Computed values

The (10-10) surface of Ba3Ta6Si4O26 (P-62m) (ending in 2 O over Ba) was studied in r2SCAN, where its surface energy equals 1.2 J/m2. As replacing S in NdPS (Pnma) (Wyck. 4c, x/a = 0.48, y/b = 0.25, z/c = 0.69) was studied in r²SCAN with HSE06 band edges (remark: 4f levels left out), where its transition level above valence band (+1/0) equals 0.16 eV, its transition level below conduction band (+1/0) equals 0.60 eV, its transition level above valence band (0/-1) equals 0.54 eV and its transition level below conduction band (0/-1) equals 0.22 eV. Within r2SCAN, the Nb₃S₅(01-1) surface (P1) (top layer Nb, then 5 S) is found to have a work function of 3.6 eV. N replacing O paired with B replacing Si in hafnium silicate (HfSiO₄) (I4₁/amd) was studied in r2SCAN, where its metastable transition level above valence band (+3/+2) equals 1.34 eV and its metastable transition level above valence band (0/-1) equals 1.65 eV. Within r²SCAN+rVV10, Pa₂CCl₂ (R-3m) is found to have a nearest neighbours (Pa–C) of 2.49 Å and a nearest neighbours (Pa–Cl) of 2.84 Å. Be on B's site in Sr7Hf(BO3)6 (R-3) was studied in r²SCAN with HSE06 band edges, where its transition level above valence band (+1/0) equals 0.64 eV, its transition level below conduction band (+1/0) equals 5.49 eV, its transition level above valence band (0/-1) equals 1.49 eV and its transition level below conduction band (0/-1) equals 4.64 eV. the RbF·H₂O(101) surface (Pnma) (top layer F, then RbH₂) was studied in r2SCAN, where its outer atoms move out from slab middle (F) equals -0.21 Å. the NiGeO₃(201) surface (Pmma) (top layer O, then O and O, from the bulk band edges) was studied in HSE06, where its electron affinity equals 4.8 eV. The (10-10) surface of Y5Si3 (P63/mcm) (ending in YSi over Y) was studied in r2SCAN, where its work function equals 3.0 eV. Measurements on Y5Si3 (P63/mcm) find a work function of 3.5 eV. La on Sr's site in SrCa2BiN (P4/mmm) (in the growth that favours it most) was studied in r²SCAN+rVV10 with HSE06 band edges, where its formation energy with Fermi level in mid gap equals -0.38 eV. Ta replacing Y in yttrium aluminum garnet (YAG) (growth conditions most conducive to defect formation) was studied in r²SCAN with HSE06 band edges, where its formation energy with Fermi level at valence band top (charge +2) equals -6.15 eV, its formation energy with Fermi level at valence band top (charge +1) equals -2.59 eV, its formation energy with Fermi level at valence band top (charge 0) equals 2.40 eV, its formation energy with Fermi level at valence band top (charge -1) equals 8.49 eV and its formation energy with Fermi level at valence band top (charge -2) equals 15.65 eV. Within r2SCAN, the (001) surface of La2NiGa12 (P4/nbm) (ending in 2 Ga over Ga) is found to have a tensile surface stress averaged over directions of 0.1 N/m.